Simulation summary

harmonic transition-state theory on rev-vdW-DF2 gives the splitting of surface-bound CH<sub>3</sub>CH<sub>2</sub>I into surface-bound CH<sub>2</sub>CH<sub>2</sub>I and one H adatom on Mo(110) with C6H5C2H5 preadsorbed at an areal density of 1.7 nm⁻² (1.75 nm² cell, PhEt: ethylbenzene) (remark: this method missed its lab check on clean surfaces' barriers; the layer rearranges into a higher form than its reference, and a lower one may exist; the search may have missed a lower arrangement of the layer; the saddle is mainly another motion than the bond's breaking; may be too fast, as any rise to the separated fragments isn't counted; a reactant or product has no intact minimum; further bonds break past the saddle) a decadic logarithm of the forward rate coefficient in s⁻¹ at 200 °C of 10.3, a decadic logarithm of the forward rate coefficient in s⁻¹ at 300 °C of 10.7 and a decadic logarithm of the forward rate coefficient in s⁻¹ at 400 °C of 10.9.

LAK with a full core hole on r²SCAN geometries gives an O atom (neighbours Zn at 2.03 Å (which has 4 O), In at 2.12 Å (6 O), In at 2.12 Å (5 O), In at 2.54 Å (5 O)) in amorphous In-Zn oxide (In:Zn = 1:1) (defect-free, quenched sample 5, 1 eV broadening, energy scale calibrated to ZnO's measured peak) (remark: not checked against measurements; a learned potential made the glass) a maximum cross-section σ<sub>max</sub> of the 1st of 3 O K-edge absorption peaks of 0.97 Mb, an oxygen K-edge photoabsorption cross section at peak 2 of 3 of 0.77 Mb and a maximum cross-section of the 3rd of 3 peaks in the O K-edge absorption spectrum of 0.43 Mb.

r²SCAN+rVV10 gives the reaction O-InMe2* + OH → O-InMe(OH)* + Me (ligand's substitution by a radical; following O-H* + InMe3 → O-InMe2* + CH4; the grafted In is bonded to one O and one OH of the surface) on bixbyite In<sub>2</sub>O<sub>3</sub>(111) ALD starting surface with 3.4 bridging hydroxyls (OH) per nm² (in-plane supercell area 1.78 nm²) (remark: not checked against measurements; the surface has already gained unpaired spins) a ΔE<sub>ads</sub> before reaction (negative if bound) of -1.34 eV.

DFT-HSE06 gives the complex formed by a Si-on-N antisite and C replacing N in beta-Si<sub>3</sub>N<sub>4</sub> (charge +1, spin 1/2, on the N site with 3 Si at a mean 1.73 Å and the N site with 3 Si at a mean 1.73 Å, about C1 symmetry, nucleus: Si with 3 N at 1.73 to 1.76 Å and 1 C at 1.86 Å, 2.88 Å from the atom with the most spin) (remark: this charge is never the stable one) a local spin population from Voronoi analysis of 0.009 electrons, a s-projected spin magnetization within the atom's PAW sphere of 0.003 electrons and a l = 1 component of the spin population in the atom's PAW sphere of 0.003 electrons.

RPBE on r²SCAN geometries predicts that Rh diffusing by the vacancy mechanism in orthorhombic NiSi (Pnma) (substitutional on the Ni site, paired with a Ni vacancy, b < a < c setting) (remark: the same calculation in r2SCAN missed its lab check) has an activation energy of diffusion at a fixed vacancy concentration of 2.30 eV.

r²SCAN on r²SCAN+rVV10 geometries predicts that a free-standing (100) slab of polar orthorhombic (Pca21) Hf<sub>0.5</sub>Zr<sub>0.5</sub>O<sub>2</sub> with 6 cation layers (polarization on c, alternating Hf and Zr layers, (1×2) cell, bare surfaces, 1 Be-for-Hf substitution and 1 O vacancy per 51 Å² cell, dopants in the middle layers) (remark: not checked against measurements; the doped film is only metastable; includes a rearrangement of a face) has a Be incorporation energy per Be (wurtzite BeO in, monoclinic HfO<sub>2</sub> out) of 3.156 eV per Be.

DFT-HSE06 predicts that the complex formed by H in an interstitial position and Ag replacing Zn in wurtzite ZnO (P6<sub>3</sub>mc) (ground-state configuration in each charge state) (remark: not checked against measurements) has an ε(+1/0) − E<sub>VBM</sub> at ΔV/V = -1.5% (hydrostatic) of 0.590 eV, an ε(+1/0) − E<sub>VBM</sub> at ΔV/V = +1.5% (hydrostatic) of 0.599 eV, a CTL (+1/0) referenced to the valence band edge, -2% in-plane biaxial strain on (001) of 0.342 eV, a CTL (+1/0) referenced to the valence band edge, +2% in-plane biaxial strain on (001) of 0.774 eV, a Fermi level above E<sub>V</sub> at which the stable charge state changes between +1 and 0, for the lowest-energy defect orientation at -1% strain under uniaxial stress along [100] of 0.552 eV and a Fermi level above E<sub>V</sub> at which the stable charge state changes between +1 and 0, for the lowest-energy defect orientation at +1% strain under uniaxial stress along [100] of 0.621 eV.

DFT-r2SCAN predicts that N on O's site in cubic Y2O3 (Ia-3) (charge +4, C1 symmetry, local vibrational mode: the highest of 3) (remark: its lab check passed, but had no case like this) has a harmonic frequency of 1079 cm⁻¹ and a harmonic vibrational frequency with the defect's ¹⁴N replaced by ¹⁵N of 1057 cm⁻¹.

TASK predicts that the Si vacancy (V_Si) near the Al<sub>2</sub>O<sub>3</sub>/4H-SiC(0001) interface (5.9 Å into 4H-SiC from interface 1 (Si face, (0001), 4H-SiC/Al<sub>2</sub>O<sub>3</sub>), site bonded to 4 C) (remark: one site in one model; the same calculation in HSE06 missed its lab check) has a defect effective U parameter centered on charge state -2 of 0.34 eV and a defect effective U parameter centered on charge state -3 of 0.50 eV.

optB88-vdW//rev-vdW-DF2 predicts that the reaction Ni(EtCp)* → Ni* + (EtCp)* on Al-terminated NiAl(100) (remark: the same calculation in rev-vdW-DF2 missed its lab check) has a forward activation barrier from the adsorbed reactant of 1.18 eV.

DFT-PBEsol gives the band of the bend of OH bonded to Si (the higher in wavenumber of 2 such; one mode per cell) at the reacting site before the step Hf-O-H* + ZnEt2 → Hf-O-ZnEt* + C2H6 (earlier: HfCl4 binds at O-H and loses Cl as HCl, then H2O replaces the grafted group's Cl with OH, releasing HCl (three times)) on α-cristobalite SiO<sub>2</sub>(101) surface with 4.9 single silanol groups per nm² (1.6 nm² per periodic cell) (remark: not checked against measurements; rough, from few k-points) an IR intensity per cell summed over both in-plane directions of 40 km/mol.

G0W0@ωB97X-D3(BJ)//ωB97X-D3(BJ) gives gaseous GeCl2(NH3) (name: amminedichlorogermanium) an ionization energy of occupied level 7, counted from the highest, degenerate levels grouped of 13.6 eV, an ionization energy of occupied level 8, counted from the highest, degenerate levels grouped of 17.1 eV and an ionization energy of occupied level 9, counted from the highest, degenerate levels grouped of 18.8 eV.

DFT (LDA) predicts that a parallel bilayer of WGe2N4 in AbBcBbA AbBcBbA stacking (stacking sequence read from the bottom up, capital letters denote anions) (remark: not checked against measurements) has an energy referenced to the AbBcBbA BcCaCcB stacking configuration of 54.31 meV per unit cell and an interlayer gap Δz between the interfacial atomic planes of 3.573 Å.

HSE06 on r²SCAN geometries predicts that an O atom (bonded to 1 Ga and 2 Zn; 3.41 Å from the defect) at interstitial H (charge +1; as a hydroxyl; nearest metals Zn at 2.5 Å, Zn at 2.5 Å, Zn at 2.6 Å, Zn at 2.8 Å and Zn at 2.9 Å) in Ga-Zn-O in the amorphous phase (Ga:Zn at. ratio 1:5) (remark: such values missed their lab check; a learned potential made the glass; includes a lasting rearrangement of the glass) has a C_Q(¹⁷O) of 4.16 MHz.

r²SCAN+rVV10 gives molybdenum on the silicon site near the a-SiO<sub>2</sub>/1L-MoS<sub>2</sub> interface (distance to interface 2 = 4.2 Å, in a-SiO<sub>2</sub>, O coordination number 4) (remark: one site in one model; shallow levels aren't counted) a stable charge q (E<sub>F</sub> at the ML MoS<sub>2</sub> VBM) of 1 e and an equilibrium charge state (E<sub>F</sub> at the 1L-MoS<sub>2</sub> CBM) of 0.00 e.

DFT-HSE06 predicts that vanadium replacing Hf in monoclinic HfO<sub>2</sub> (charge 0, spin 1/2, about C1 symmetry, nucleus: Hf with 7 O at 2.03 to 2.26 Å, 3.19 Å from the atom with the most spin) (remark: hardly checked against measurements for such a metal; the isotropic part lacks core polarization) has a smallest-magnitude principal value of the ¹⁷⁷Hf hyperfine tensor of 8.13 MHz, a hafnium-177 hyperfine interaction tensor eigenvalue with the middle absolute value of 8.63 MHz and a ¹⁷⁷Hf HFC principal value A<sub>ii</sub> (greatest in magnitude) of 9.60 MHz.

B3LYP-D4/C-PCM with no outer waters gives the [TaO(C<sub>2</sub>O<sub>4</sub>)(OH)<sub>3</sub>]²⁻ anion in water (distorted octahedral, singlet, ligand bound by 2 carboxyl O; ligand, in any protonation state: oxalate) a Ta–O(carboxy) bond length, shortest of 2.177 Å, a longest bond distance between Ta and a carboxyl O of the ligand of 2.301 Å, a Ta–O(oxido) bond length of 1.788 Å, a shortest Ta–OH bond length of 1.992 Å and a greatest tantalum–oxygen distance to coordinated OH⁻ of 1.999 Å.

r²SCAN+rVV10 gives vacancy-compensated Sc-doped Pca2₁ Hf<sub>0.5</sub>Zr<sub>0.5</sub>O<sub>2</sub>, Sc on 12.5% of cation sites and vacancies on 3.12% of O sites ((001) thin film, in-plane biaxial strain +2%, one Hf<sub>14</sub>Zr<sub>14</sub>Sc<sub>4</sub>O<sub>62</sub> quasirandom supercell, homogeneous ferroelectric switching with the path passing through the tetragonal polymorph) (remark: the tetragonal structure is distorted) a mean anion shift relative to the cation sublattice of 0.431 Å and an average dynamical charge per anion along the switching path of -1.87 e.

r²SCAN + T-matrix and Boltzmann transport gives C replacing Al in zinc-blende AlSb (charge state -1, free-carrier scattering neglected) (remark: this method missed its lab check on dopants that give free carriers; the defect's scattering is probably a little low) a defect concentration giving Δκ<sub>L</sub>/κ<sub>L</sub>,0 = −10% at 300 K of 9e+18 cm^-3 and a defect concentration giving Δκ<sub>L</sub>/κ<sub>L</sub>,0 = −50% at 300 K of 1e+20 cm^-3.

HSE06 on r²SCAN geometries gives an O atom (bonded to 2 In and 3 Zn; 3.36 Å from the defect) at interstitial H (charge -1; as a hydroxyl; nearest metals Zn at 2.5 Å, Zn at 2.5 Å, Zn at 2.6 Å, Zn at 2.7 Å and In at 2.9 Å) in In-Zn-O in the amorphous phase (In:Zn at. ratio 1:5) (remark: such values missed their lab check; a learned potential made the glass; it may ionize in a larger cell; metals trap two of the electrons, and in HSE06 such forms are almost never as stable as charge +1; includes a lasting rearrangement of the glass) a C_Q(¹⁷O) of -1.74 MHz.

DFT-PBEsol gives the band of the antisymmetric deformation of SiH3 bonded to Ge (2 modes per cell) at the reacting site after the step SiH4(g) → SiH3* + H* (at the two atoms of one dimer (bare Ge and bare Ge)) on Ge (001) (2×1 phase, Cl-capped elsewhere) (2.6 nm² per periodic cell) (remark: the product may have lower forms) a mean harmonic wavenumber weighted by IR intensity of 875 cm⁻¹.

r²SCAN ΔSCF predicts that the complex formed by Li in an interstitial position and a Ga-on-As antisite in zinc-blende GaAs (charge -1, atom: Ga with 4 Ga at 2.34 to 2.41 Å and 1 Li at 2.43 Å, part of the defect) (remark: such values missed their lab check, which had only other elements; one k-point can split like atoms by about 0.3 eV) has a Ga 2p core-level shift relative to the perfect crystal of -1.81 eV, an initial-state component of the gallium 2p XPS chemical shift, referenced to the defect-free host of -1.42 eV and a final-state relaxation contribution to the Ga 2p BE shift from the perfect-lattice value of -0.39 eV.

LAK on r²SCAN geometries predicts that a Ga atom (bonded to 4 O; 3.65 Å from the defect) at an O vacancy (charge 0; the missing O was bonded to 1 In, 1 Ga and 2 Zn; nearest metals Zn at 1.7 Å, In at 1.7 Å, Zn at 1.8 Å, Ga at 2.4 Å and Ga at 3.6 Å) in non-crystalline In–Ga–Zn oxide with [In]:[Ga]:[Zn] = 1:4:1 (remark: such values missed their lab check; a learned potential made the glass) has a C_Q (e²qQ/h) of ⁷¹Ga of 24.0 MHz.

G0W0@ωB97X-D3(BJ)//ωB97X-D3(BJ) predicts that gaseous Cu(OAc) (name: (acetato)copper) (remark: not checked against measurements) has an ionization energy of occupied level 1, counted from the highest, degenerate levels grouped of 8.9 eV, an ionization energy of occupied level 2, counted from the highest, degenerate levels grouped of 10.0 eV, an ionization energy of occupied level 3, counted from the highest, degenerate levels grouped of 10.1 eV, an ionization energy of occupied level 4, counted from the highest, degenerate levels grouped of 10.3 eV, an ionization energy of occupied level 5, counted from the highest, degenerate levels grouped of 11.0 eV and an ionization energy of occupied level 6, counted from the highest, degenerate levels grouped of 11.2 eV.